Calculated properties

compound  system  method  length of the new Ge-F bond in the product [Å]  length of the new Ge-H bond in the product [Å]
half-SH, half-H terminated Ge(100)-(2×1) surface (one of each per dimer, every SH on the same side of the row)  etch step (*Ge)2(*GeH)Ge(SH) + HF(g) → (*Ge)2GeF(SH) + *GeH2 (HF breaking the Ge-Ge dimer bond), starting bond lengths at the Ge site: S 2.26, Ge 2.45, Ge 2.46, Ge 2.50 Å, 1.28 nm² cell  r²SCAN+rVV10  1.78  1.52